Computed values

monoclinic P21/c ZrO2 with 12.5% cation-site La doping and 3.12% of O sites vacant for charge compensation, film constrained in plane to the (001) net of the polar phase, biaxially strained by +2%, own lowest-energy orientation, alloy modeled by one Zr28La4O62 SQS | r2SCAN+rVV10 | average bond length of La 2.398 Å